DFT results

HSE06 hybrid DFT predicts that In on Si's site next to interstitial Cr in diamond cubic Si (space group Fd-3m) (charge +1, spin 2, about Cs symmetry) has a total net spin on chromium atoms of 3.80 electrons, a total net spin on indium atoms of -0.04 electrons and a total net spin on silicon atoms of 0.24 electrons.
PBEsol on HSE06 geometries gives Cr on the Hf site (Cr_Hf) in ordered Hf0.5Zr0.5O2 (space group Pc) (polar orthorhombic, layer-by-layer Hf/Zr ordering on (001), defect charge +1, total spin 1/2, defect point group ≈ C1) (remark: may be spin-contaminated) a total net spin on chromium atoms of 1.02 electrons, a total net spin on hafnium atoms of 0.01 electrons, a total net spin on oxygen atoms of -0.04 electrons and a total net spin on zirconium atoms of 0.02 electrons.
DD-PBE0 on HSE06 geometries gives Cr on Zr's site in monoclinic ZrO2 (space group P21/c) (charge +1, spin 1/2, about C1 symmetry) a total net spin on chromium atoms of 1.15 electrons, a total net spin on oxygen atoms of -0.17 electrons and a total net spin on zirconium atoms of 0.02 electrons.